DFT (r2SCAN) gives BaAu2Ga3 (P6/mmm, #191) a magnitude of CQ(Au) of 225 MHz and a max. NQR freq. (Au) of 113 MHz. DFT (r2SCAN) gives SrAu2F8 (I422, #97) a magnitude of CQ(Au) of 300 MHz and a max. NQR freq. (Au) of 150 MHz. DFT (r2SCAN) gives Pd2AuSi4 (R-3m, #166) a magnitude of CQ(Au) of 197 MHz and a max. NQR freq. (Au) of 98.4 MHz. DFT (r2SCAN) predicts that Ba2Pd3AuSn4 (P-4m2, #115) has a magnitude of CQ(Au) of 78.3 MHz and a max. NQR freq. (Au) of 39.2 MHz. DFT (r2SCAN) predicts that ZrIr4Zn2Ga (P4/mmm, #123) has a magnitude of CQ(Zr) of 0.401 MHz, a max. NQR freq. (Zr) of 0.120 MHz, an electric field gradient (EFG) Vzz at iridium nuclei of 4.16 ×10²¹ V/m² and an EFG asymmetry parameter η at the Ir site of 0.46. DFT (r2SCAN) predicts that La2Mg4IrAu (Amm2) has a magnitude of CQ(Au) of 357 MHz and a max. NQR freq. (Au) of 189 MHz. DFT (r2SCAN) gives SrIrSi3 (I4mm, #107) a magnitude of CQ(Ir) of 107 MHz and a max. NQR freq. (Ir) of 53.4 MHz. DFT (r2SCAN) predicts that SrMg5Au2 (Immm, #71) has a magnitude of CQ(Au) of 83.8 MHz and a max. NQR freq. (Au) of 42.2 MHz. DFT (r2SCAN) predicts that ErIr3B2 (P6/mmm, #191) has a magnitude of CQ(B) of 0.325 MHz and a max. NQR freq. (B) of 0.162 MHz. DFT (r2SCAN) gives Ta2IrPd6 (C2/m, #12) a magnitude of CQ(Ir) of 335 MHz and a max. NQR freq. (Ir) of 171 MHz. DFT (r2SCAN) predicts that SrHgPb (P63mc) has a magnitude of CQ(Hg) of 124 MHz and a max. NQR freq. (Hg) of 61.8 MHz. DFT (r2SCAN) gives CrPd8Au2 (C2/m, #12) a magnitude of CQ(Au) of 13.4 MHz and a max. NQR freq. (Au) of 7.06 MHz. DFT (r2SCAN) predicts that MgIr2Zn6 (R-3m, #166) has a magnitude of CQ(Ir) of 158 MHz and a max. NQR freq. (Ir) of 79.2 MHz. r²SCAN+rVV10 gives CaHgAl2Br8 (R-3, #148) a magnitude of CQ(Hg) of 17.8 MHz and a max. NQR freq. (Hg) of 8.89 MHz. DFT (r2SCAN) gives Ta2Au (I4/mmm, #139) a magnitude of CQ(Au) of 371 MHz and a max. NQR freq. (Au) of 186 MHz. DFT (r2SCAN) gives Cu3Au3Zn (P63/m) a magnitude of CQ(Au) of 59.8 MHz and a max. NQR freq. (Au) of 30.7 MHz. r²SCAN+rVV10 gives Cs2Hg2SnCl4 (I4/mmm, #139) a magnitude of CQ(Hg) of 354 MHz and a max. NQR freq. (Hg) of 177 MHz. DFT (r2SCAN) predicts that CoIrPt6 (I4/mmm, #139) has a magnitude of CQ(Ir) of 120 MHz and a max. NQR freq. (Ir) of 60.0 MHz. DFT (r2SCAN) gives PtAgAu (C2/m, #12) a magnitude of CQ(Au) of 33.4 MHz and a max. NQR freq. (Au) of 17.2 MHz. DFT (r2SCAN) gives Ba2AuIn4Ga3 (P-4m2) a magnitude of CQ(Au) of 143 MHz and a max. NQR freq. (Au) of 71.5 MHz. DFT (r2SCAN) predicts that LaAuZn2Ge (I4mm, #107) has a magnitude of CQ(Au) of 106 MHz, a max. NQR freq. (Au) of 52.8 MHz and an electric field gradient (EFG) Vzz at zinc nuclei of 2.77 ×10²¹ V/m². r²SCAN+rVV10 predicts that CsAuCmTe3 (Cmcm, #63) has a magnitude of CQ(Au) of 116 MHz and a max. NQR freq. (Au) of 61.3 MHz. DFT (r2SCAN) gives La3InGe (Fmmm, #69) a magnitude of CQ(Ge) of 42.2 MHz and a max. NQR freq. (Ge) of 7.02 MHz. DFT (r2SCAN) gives MoRh2Ir (Ama2) a magnitude of CQ(Ir) of 108 MHz and a max. NQR freq. (Ir) of 55.0 MHz. DFT (r2SCAN) gives Sc2Ir3Ge (R-3m, #166) a magnitude of CQ(Ir) of 474 MHz and a max. NQR freq. (Ir) of 273 MHz. DFT (r2SCAN) predicts that TiIr3B4 (P6_3/m, #176) has a magnitude of CQ(Ir) of 219 MHz and a max. NQR freq. (Ir) of 125 MHz. DFT (r2SCAN) gives NiAuS2 (R-3m, #166) a magnitude of CQ(Au) of 600 MHz and a max. NQR freq. (Au) of 300 MHz. r²SCAN+rVV10 gives BiIrBr6 (C2, #5) a magnitude of CQ(Ir) of 42.8 MHz and a max. NQR freq. (Ir) of 24.6 MHz. DFT (r2SCAN) gives CrPd5Au2 (I4/mmm, #139) a magnitude of CQ(Au) of 126 MHz and a max. NQR freq. (Au) of 63.4 MHz. DFT (r2SCAN) predicts that La2Rh3AuSb4 (P-4m2, #115) has a magnitude of CQ(Au) of 101 MHz and a max. NQR freq. (Au) of 50.5 MHz. DFT (r2SCAN) predicts that ScAuGa2 (P4/mmm, #123) has a magnitude of CQ(Au) of 48.4 MHz and a max. NQR freq. (Au) of 24.2 MHz. DFT (r2SCAN) gives LaIr2P2 (I4/mmm, #139) a magnitude of CQ(Ir) of 113 MHz and a max. NQR freq. (Ir) of 56.4 MHz.